DFT results

GeO6PdSb [No. 15] / DFT (r2SCAN) / enthalpy of formation: -1.23 eV per atom